crystal & space group & method & formation energy from the elements [eV/atom] \\
\hline
ScHf$_{3}$O$_{2}$S$_{2}$ & P3m1 & HSE & -1.85 \\
Co$_{3}$IrGeSi$_{3}$ & R3 & r²SCAN & -0.38 \\
Mo2RhNi & Pmmm & MACE-MPA-0 (machine-learned potential) & -0.08 \\
CsRbSi$_{2}$H$_{4}$ & P1 & r²SCAN & -0.18 \\
ScAgSn2 & P4/mmm & GGA-PBEsol & -0.42 \\
SrPtAl$_{2}$ & R3m & MS2 & -0.69 \\
W$_{2}$IrRh & P4/mmm & GGA-PBEsol & -0.24 \\
Ag$_{2}$HgSiTeSe$_{3}$ & Pmn2$_{1}$ & GGA-PBEsol & -0.18 \\